formula & space group & functional & bulk modulus [GPa] \\
\hline
Be4SiN4 & Cm, monoclinic & r²SCAN & 226 \\
VPt3 & Pm-3m, cubic & LDA & 294 \\
L10 NiPt & P4/mmm & r²SCAN & 234 \\
CuCoO2 & C2/m, monoclinic & r2SCAN+U & 163 \\
CaCu3Ge2V2O12 & Pn-3, cubic & r²SCAN & 235 \\
chalcopyrite ZnGeAs2 & - & r2SCAN+rVV10 & 73 \\
Zr2Fe3Al & P6_3/mmc, hexagonal & GGA-PBEsol & 164 \\
Mn3Ir7Al6 & P4mm & r²SCAN & 212 \\